Computed values

We ran PBE on a titanium substitutional in Nb [Im-3m] (substitution level 1/32) and found that its density of states within about 0.4 eV of the Fermi level is 1.415 states/eV per atom. We ran rVV10 on ordered W0.75Mo0.25N [Pmn21] and found that its density of states within about 0.4 eV of the Fermi level is 0.508 states/eV per atom.